Calculated properties

Q: What does r²SCAN give for orthorhombic Br3FLi4 in Pmn21, #31?
A: The distance to the next valence band is 0.00 eV.

Q: What does r2SCAN+rVV10 give for C7H15ClN2O in P21?
A: The distance to the next valence band is 0.00 eV.

Q: What does r²SCAN give for monoclinic CdF6K2Sr in P21/c, #14?
A: The distance to the next valence band is 0.00 eV.

Q: What does r2SCAN+rVV10 give for Ag3TeS3Cl in R3m?
A: The distance to the next valence band is 0.43 eV.

Q: What does r2SCAN+rVV10 give for orthorhombic As2BaMgSr in Cmc21, #36?
A: The distance to the next valence band is 0.00 eV.

Q: What does r2SCAN+rVV10 give for triclinic K2Se3Sn in P-1, #2?
A: The distance to the next valence band is 0.00 eV.

Q: What does r²SCAN give for NaP4N7 in Pmn21?
A: The distance to the next valence band is 0.00 eV.

Task: estimate the r2SCAN+rVV10 result for ThSnCl6 in P-31c.
Answer: distance to the next valence band 0.50 eV

Q: What does r2SCAN+rVV10 give for orthorhombic ordered Cs0.5K1.5Se in Pmc21, #26?
A: The distance to the next valence band is 0.00 eV.

Task: estimate the r²SCAN result for tetragonal lithium nitridotungstate in P42/nmc, #137.
Answer: distance to the next valence band 0.23 eV

Task: estimate the r²SCAN result for orthorhombic silver antimony sulfide in Fdd2, #43.
Answer: distance to the next valence band 0.10 eV

Q: What does r²SCAN give for Li3NdEr2Se6 in C2/m?
A: The distance to the next valence band is 0.05 eV.

Task: estimate the r²SCAN result for monoclinic F6LaRb3 in C2/m, #12.
Answer: distance to the next valence band 0.05 eV

Q: What does r²SCAN give for LiY2AgSe4 in P2/m?
A: The distance to the next valence band is 0.00 eV.

Q: What does r2SCAN+rVV10 give for vacancy-ordered double perovskite cesium hexabromoplatinate?
A: The distance to the next valence band is 0.00 eV.

Q: What does r2SCAN+rVV10 give for monoclinic Cl6PdZn2 in C2/c, #15?
A: The distance to the next valence band is 0.00 eV.

Task: estimate the r2SCAN+rVV10 result for monoclinic Br2I2K2Mg in C2/m, #12.
Answer: distance to the next valence band 0.08 eV

Q: What does r2SCAN+rVV10 give for SrCaAuAs in F-43m?
A: The distance to the next valence band is 1.18 eV.

Q: What does r2SCAN+rVV10 give for monoclinic ClCsF2Ge in P21/m, #11?
A: The distance to the next valence band is 0.12 eV.

Q: What does r²SCAN give for trigonal Ba2BeH6 in P-3m1, #164?
A: The distance to the next valence band is 0.75 eV.

Task: estimate the r2SCAN+rVV10 result for monoclinic K2NdP2S7 in P21/c, #14.
Answer: distance to the next valence band 0.00 eV

Q: What does r²SCAN give for trigonal IInMgO6 in P-31c, #163?
A: The distance to the next valence band is 0.00 eV.

Task: estimate the r2SCAN+rVV10 result for RbAgCdBr4 in P21/m.
Answer: distance to the next valence band 0.06 eV

Task: estimate the r2SCAN+rVV10 result for tetragonal Mg2SiTe4 in I-42m, #121.
Answer: distance to the next valence band 0.39 eV